wz-GaN alloyed with P at an anion fraction of 8.33%, σ = 0, Ga48P4N44 supercell by r2SCAN+rVV10 (remark: not checked against measurements) → lattice constant a 3.232 Å, lattice constant c 5.266 Å
zincblende ZnS with 50% Cd cation substitution, stress-free, Zn24Cd24S48 SQS supercell, one configuration by r²SCAN (remark: not checked against measurements) → lattice constant a 5.629 Å
layered hexagonal (held flat) AlN with Ga on 12.5% of the cation sites and Lu on 12.5% of the cation sites, stress-free, one quasi-random Al36Ga6Lu6N48 cell by r2SCAN+rVV10 (remark: not checked against measurements) → lattice constant a 3.373 Å, lattice constant c 4.292 Å
polar orthorhombic (Pca21) HfO2 with Y on 12.5% of the cation sites and compensating vacancies on 3.12% of the O sites, (001) film at -2% biaxial strain, one quasi-random Hf28Y4O62 cell by r2SCAN+rVV10 (remark: not checked against measurements) → lattice constant a 5.139 Å, lattice constant b 4.956 Å, lattice constant c 5.178 Å
polar orthorhombic (Pca21) ZrO2 with Nd on 6.25% of the cation sites and compensating vacancies on 1.56% of the O sites, (111) film at -2% biaxial strain, one quasi-random Zr30Nd2O63 cell by r²SCAN (remark: not checked against measurements) → lattice constant a 5.261 Å, lattice constant b 5.076 Å, lattice constant c 5.128 Å
polar Pca2₁ HfO2 with cation-site fractions of 6.25% Si and 6.25% Ti, stress-free, Hf28Si2Ti2O64 SQS supercell, one configuration by r²SCAN (remark: not checked against measurements; the polar phase is strongly distorted) → lattice constant a 5.339 Å, lattice constant b 4.970 Å, lattice constant c 5.042 Å
perovskite BaTiO3 with 2 Y for Ba and 2 Al for Ti in 8 formula units, one quasi-random cell, stress-free, space group Cm, pseudocubic axes a ≤ b ≤ c by r2SCAN+rVV10 (remark: not checked against measurements) → lattice constant a 3.908 Å, lattice constant b 3.908 Å, lattice constant c 3.984 Å, volume per formula unit 60.85 Å³, mean bond angle at the anions that join octahedra 172.3 degrees, largest deviation of a cell angle from 90° 0.3 degrees
perovskite-phase SrHfO3 with 2 erbium substituted for hafnium and 1 oxygen vacancy for every 8 formula units, most stable configuration found, stress-free, Pm symmetry, pseudocubic setting (a ≤ b ≤ c) by r2SCAN+rVV10 (remark: not checked against measurements) → lattice constant a 4.082 Å, lattice constant b 4.113 Å, lattice constant c 4.122 Å, volume per formula unit 69.21 Å³, mean bond angle at the anions that join octahedra 155.7 degrees, largest deviation of a cell angle from 90° 0.5 degrees
rutile TiO2 supercell of 12 formula units with 3 Ti replaced by B and another 1 B added interstitially, most stable configuration found, cell and ions fully relaxed, P1 symmetry, ideal rutile axes (a ≤ b) by PBEsol (remark: not checked against measurements; the rutile cell is partly reconstructed; the rutile cell can't hold a distortion that may lower it) → lattice constant a 4.581 Å, lattice constant b 4.731 Å, lattice constant c 2.847 Å, volume per formula unit 30.85 Å³, largest deviation of a cell angle from 90° 0.7 degrees
wz-Al0.67Sc0.33N alloyed with As at an anion fraction of 8.33%, stress-free, Al32Sc16N44As4 SQS supercell, one configuration by LDA (remark: not checked against measurements) → lattice constant a 3.298 Å, lattice constant c 5.067 Å
Li/Ta co-doped rocksalt AlN with 16.7% Li and 16.7% Ta on the cation sites, stress-free, Al32Li8Ta8N48 SQS supercell, one configuration by PBEsol (remark: not checked against measurements) → lattice constant a 4.141 Å
Ca/Zr co-doped BaTiO3 perovskite (6 Ca replacing Ba and 6 Zr replacing Ti per 8 f.u.), single SQS, fully relaxed, space group Cc, pseudocubic a ≤ b ≤ c by LDA (remark: not checked against measurements) → lattice constant a 3.960 Å, lattice constant b 3.960 Å, lattice constant c 3.987 Å, volume per formula unit 62.52 Å³
Sr5Ti4O13 in the Ruddlesden-Popper structure, (001) film clamped to the lattice of LaNiO3, space group Ccce, the ideal Ruddlesden-Popper cell's axes a ≤ b by PBEsol (remark: not checked against measurements) → lattice constant a 3.796 Å, lattice constant b 3.796 Å, lattice constant c 36.524 Å, volume per formula unit 263.09 Å³, mean bond angle at the anions that join octahedra 169.5 degrees
HfO2:Be (Pca2₁, 3.12% cation-site substitution, 1.56% of O sites vacant for charge balance), (111) film, -2% biaxial strain, one Hf31BeO63 SQS by r2SCAN+rVV10 (remark: not checked against measurements) → lattice constant a 5.189 Å, lattice constant b 4.993 Å, lattice constant c 4.989 Å
Mg-W codoped zincblende AlN with 37.5% and 12.5% of the cations replaced, respectively, stress-free, Al24Mg18W6N48 SQS supercell, one configuration by r²SCAN (remark: not checked against measurements) → lattice constant a 4.549 Å
zinc blende ZnO doped with Ga on 4.17% of cation sites, charge-compensated by cation vacancies on 2.08% of cation sites, stress-free, Zn45Ga2O48 SQS supercell, one configuration by r²SCAN → lattice constant a 4.551 Å
zincblende AlN with 2.08% of the anion sites occupied by P, σ = 0, Al48PN47 supercell by LDA (remark: not checked against measurements) → lattice constant a 4.364 Å
Li/Ti co-doped rocksalt AlN with 8.33% Li and 16.7% Ti on the cation sites, stress-free, Al36Ti8Li4N48 SQS supercell, one configuration by r2SCAN+rVV10 (remark: not checked against measurements) → lattice constant a 4.086 Å
hexagonal GaPtZr (space group P-62m, hexagonal) by PBEsol (remark: the lattice has imaginary phonons at 295 K in one or more functionals) → lattice constant a 7.101 Å, lattice constant c 3.5555 Å
Li/Al co-doped rocksalt ZnO with 4.17% Li and 4.17% Al on the cation sites, stress-free, Zn44Li2Al2O48 SQS supercell, one configuration by LDA (remark: not checked against measurements) → lattice constant a 4.198 Å
rock-salt MgO:Zr with 2 Zr substituting for Mg and 2 Mg vacancies, 16 formula units, zero-stress geometry in C2/m, lowest-energy atomic arrangement found, axes chosen so that a_pc ≤ b_pc ≤ c_pc by LDA (remark: not checked against measurements) → lattice constant a 4.132 Å, lattice constant b 4.256 Å, lattice constant c 4.256 Å, volume per formula unit 18.71 Å³, largest deviation of a cell angle from 90° 0.5 degrees
8-formula-unit perovskite BaZrO3 cell containing 1 Sc and 1 Ta in place of Zr atoms, zero-stress geometry in P2/m, lowest-energy atomic arrangement found, axes chosen so that a_pc ≤ b_pc ≤ c_pc by LDA (remark: not checked against measurements; its symmetry isn't settled) → lattice constant a 4.118 Å, lattice constant b 4.125 Å, lattice constant c 4.138 Å, volume per formula unit 70.29 Å³, mean bond angle at the anions that join octahedra 173.5 degrees
hafnium-doped, cation-deficient Zn0.67Mg0.33O, hexagonal BN-like polymorph with planarity enforced, 4.17% dopant and 4.17% compensating vacancies on cation sites, stress-free, Zn28Mg16Hf2O48 SQS supercell, one configuration by r2SCAN+rVV10 (remark: not checked against measurements) → lattice constant a 3.448 Å, lattice constant c 4.368 Å
layered hexagonal (held flat) ZnO with Ca on 8.33% of the cation sites, clamped to the wurtzite phase's (0001) plane at +2% biaxial strain, one quasi-random Zn44Ca4O48 cell by r2SCAN+rVV10 (remark: not checked against measurements) → lattice constant a 3.337 Å, lattice constant c 4.697 Å